Simulation summary

Compound & Symmetry & Case & Functional & Remark & Result \\
\hline
Mo (molybdenum) & Im$\bar{3}$m & complex of off-centre F_Mo with one O interstitial, 108-site supercell, 2.58 Å apart, sharing no host neighbours, F beside 4 Mo, O beside 5 Mo & RPBE on rescaled r2SCAN geometries & not checked against measurements; may include binding to the vacancy beside F; the interaction reaches far, so further shells and periodic images may matter & binding energy of the complex (positive if association is favoured) 1.294 eV \\
amorphous InGaZnO4 of low density (5.53 g/cm³) & - & O atom (bonded to 1 Ga and 3 Zn at 1.89 to 2.20 Å), defect-free, quenched sample 3 & r²SCAN & such values missed their lab check; a learned potential made the glass & electric quadrupole coupling constant C_Q of the O-17 nucleus -1.75 MHz; asymmetry parameter η of the electric field gradient tensor 0.53 \\
aqueous H$_2$O$_2$ etch step on an oxidized Zr nitride surface (cluster ZrF$_3$-NHZr(OH)$_3$, Zr-N bond broken, O-O bond kept) & - & 3 further explicit waters, etchant at 1 mol/L, a path on which the metal first binds the new group & PBE0-D3(BJ)/SMD//B3LYP-D4 & this method missed its lab check; includes the metal's uptake of water; the metal may hold too few waters; forms with a further bridge, which can be much lower, were left out & ΔG of the reactant complex vs. separated reactants (25 °C) -138.2 kJ/mol; first transition-state free energy referenced to the reactants at infinite separation (zirconium–oxygen bond formation, 25 °C) -104.8 kJ/mol; ΔG for forming the first intermediate, with the bond unbroken and a new non-water ligand on the metal, from the separate reactants at 25 °C -128.3 kJ/mol; Gibbs energy of the 2nd intermediate with respect to the infinitely separated reactants at 25 °C (bond retained, new group other than water coordinated to the metal) -148.4 kJ/mol; Gibbs energy of the third transition state relative to the separated reactants (Zr-O forms and Zr-N breaks, 25 °C) -102.8 kJ/mol; ΔG of the product complex vs. separated reactants (25 °C) -188.8 kJ/mol \\
interstitially incorporated H close to where the HfO$_2$/SiO$_2$ stack meets a strained Si$_{0.75}$Ge$_{0.25}$(001) layer pseudomorphic to Si & - & 6.6 Å into the Si0.75Ge0.25 from interface 4, the lower (001) face of Si0.75Ge0.25 against SiO2, bonded to 2 Si at charge +1, bonded to 1 Si at charge -1 & HSE06 & one site in one model; this method missed its lab check & 29Si isotropic hyperfine interaction at the main spin-bearing atom, charge state 0 -137.9 MHz \\
α-aluminum oxide & R$\bar{3}$c & substitutional Ga on the Al site, in its lowest form at each charge & HSE06 & the supercell may bias an open shell's anisotropy; not checked against measurements & (+1/0) charge transition level above the VBM at -1.5% hydrostatic volume change 0.127 eV; (+1/0) charge transition level above the VBM at +1.5% hydrostatic volume change 0.203 eV; (+1/0) charge transition level above the VBM at -2% biaxial strain in the (001) plane 0.006 eV; (+1/0) charge transition level above the VBM at +2% biaxial strain in the (001) plane 0.132 eV; Fermi level above E$_V$ at which the stable charge state changes between +1 and 0, for the lowest-energy defect orientation at -1% strain under uniaxial stress along [100] 0.138 eV; Fermi level above E$_V$ at which the stable charge state changes between +1 and 0, for the lowest-energy defect orientation at +1% strain under uniaxial stress along [100] 0.165 eV \\
GaN (wurtzite), Sc content 25% of cation sites & - & (0001) film at -2% biaxial strain, one quasi-random Ga36Sc12N48 cell, uniform polarization reversal through the layered hexagonal structure & LDA & not checked against measurements & energy barrier for polarization reversal 505.4 meV per formula unit; energy of the polarization-reversed state with respect to the starting state, for a fixed dopant arrangement 1.4 meV per formula unit \\
clean GaAs(110) & - & reaction Al(CH3)3(g) → Al(CH3)2* + CH3* (dissociative adsorption; Al(CH3)2 goes to the Ga atom and CH3 to the As atom) at two top atoms that surface each other across a trough (bare Ga and bare As), 1.35 nm² cell & r2SCAN+rVV10 & - & bond distance of the new Al-Ga bond in the product state 2.45 angstrom; bond distance of the new C-As bond in the product state 1.97 angstrom \\
β-silicon nitride & - & substitutional Ag on the Si site, charge -3, atom: N with 2 Si at 1.62 Å and 1 Ag at 2.24 Å, 2.2 Å from the defect & HSE06 ΔSCF on r2SCAN geometries & such values missed their lab check & N 1s binding energy shift with respect to the corresponding site in the pristine bulk -3.63 eV; N 1s binding energy minus its site-averaged value in the defect-free lattice -3.93 eV \\
O vacancy in amorphous In–Ga–Zn–O with a cation ratio In:Ga:Zn of 1:3:2 & - & mean over sites & HSE06 (relaxed in HSE06) & a learned potential made the glass; not checked against measurements; in r2SCAN it would probably ionise first at most sites; a larger cell would probably lower r2SCAN's barrier at some sites & lowest single-hop barrier, charge 0, vacancy moving 1.32 eV \\
decomposition of surface-bound CH$_3$CH(CH$_2$)NC(CH$_3$)O to surface-bound CH$_3$CH(CH)NC(CH$_3$)O and hydrogen adatom on Co(0001) & - & - & harmonic transition-state theory on r2SCAN+rVV10//rev-vdW-DF2 & the same calculation in rev-vdW-DF2 missed its lab check on barriers & log₁₀ of the forward rate constant k$_f$ (s⁻¹) at 200 °C 7.4; log₁₀ of the forward rate constant k$_f$ (s⁻¹) at 300 °C 8.4; log₁₀ of the forward rate constant k$_f$ (s⁻¹) at 400 °C 9.2; log10 k$_b$ (s⁻¹ per site, unit coverages) at 300 °C 7.0 \\
Gd,Si-codoped polar orthorhombic (Pca2_1) HfO$_2$ with Gd on 6.25% and Si on 3.12% of the cation sites and compensating vacancies on 1.56% of the O sites & - & stress-free, one quasi-random Hf29Gd2SiO63 cell & HSE06 & - & mean static dielectric constant at fixed strain 21.5; static k value along the long a-axis at fixed strain 18.5; ε$_{22}$(0), electronic plus ionic, at fixed strain 22.9; ε$_{33}$^S (static, polar axis c) 23.0 \\
thermal ALD of CoSi2 on Si-terminated CoSi2(111) from CoCp(CO)2, then SiH3N(CH3)2 & - & doses: 10 Pa for 2 s then 100 Pa for 10 s, with 5 s purges & a mean-field microkinetic model on RPBE//rev-vdW-DF2 (worse than guessing on published processes) & this model missed its lab check; growth from the precursor alone may be false; the model has no sink for the precursor's carbon, so any that stays limits growth; no growth of CoSi2; that may be false, as this functional puts deposition too far uphill & net growth per cycle (GPC) of Co at 400 °C 0.00 atoms/nm²; net growth per cycle (GPC) of Si at 400 °C 0.00 atoms/nm² \\